Crystal & Space group & System & Method & Lowest zone-center optical phonon frequency (negative if imaginary) [1/cm] \\
\hline
Ni$_2$PdSn & #194 & - & PET-OMat-S (machine-learned potential) & 70.03 \\
Fe$_2$Zn$_2$Ge & #164 & - & DFT-HSE06 & 28.64 \\
Cs$_2$CaH$_2$F$_2$ & #139 & at 4 GPa & PBE0+SOC & 57.16 \\
Co6SiGe2 & P-62m & - & MACE-MPA-0 (machine-learned potential) & 76.13 \\